4H-silicon carbide [P63mc], Mg on the Si site adjacent to vanadium on the Si site, 4H polytype, charge 0, spin 1/2, on the hexagonal site of Si and the quasi-cubic site of Si, about C1 symmetry, nucleus: V with 4 C at 1.82 to 1.94 Å, part of the defect, 4.98 Å from the atom with the most spin / r2SCAN on HSE06 geometries (remark: not checked against measurements) / eQV_zz/h (⁵¹V): 3.30 MHz
wurtzite AlN [P63mc], vanadium (V, which isn't a vacancy) on Al's site, charge -1, spin 3/2, about C1 symmetry, nucleus: V with 4 N at 2.06 to 2.11 Å, part of the defect and with the most spin / DFT-HSE06 (remark: not checked against measurements; the sign means little, as η is near 1) / eQV_zz/h (⁵¹V): 5.40 MHz / electric field gradient asymmetry parameter: 0.95
diamond (carbon), substitutional vanadium atom, charge 0, spin 1/2, about D2d symmetry, nucleus: V with 12 C at 1.81 to 2.58 Å, part of the defect and with the most spin / PBEsol on HSE06 geometries (remark: not checked against measurements; not a gapped ground state in this method) / eQV_zz/h (⁵¹V): -3.40 MHz